Within DFT (PBE), Mo1 O9 W2 (Cmmm, #65) (under biaxial strain of +3.6% in the (001) plane) (remark: doubtful: the gap is so narrow that the bands may be inverted) is found to have a hole effective mass m$_h$* harmonically averaged over directions of 2.007 m0.
Within rev-vdW-DF2, Ge1 Sb2 Sc2 Se7 (P$\bar{3}$m1, #164) (under biaxial strain of +1.5% in the (0001) plane, other dimensions fixed) is found to have a computed direct gap E$_g$,dir of 0.507 eV.
Within DFT (PBE), Fe1 Li2 O2 (P$\bar{3}$m1, #164) is found to have a net magnetic moment μ of 0.80 μB per atom.
Within LAK, In4TeSe2S (Fmm2) is found to have an effective mass of electrons of 0.40 m0.